{"formula": "gallium nitride", "case": "niobium-for-gallium substitution, charge +1, spin 1/2, about C1 symmetry, nucleus: Ga with 4 N at 1.93 to 1.96 Å, 3.28 Å from the atom with the most spin, the lower in isotropic coupling's size of 2 such", "xc": "r2SCAN on HSE06 geometries", "⁶⁹Ga nuclear quadrupole coupling eQV_zz/h [MHz]": 10.2, "Voronoi spin population of the atom [electrons]": 0.011}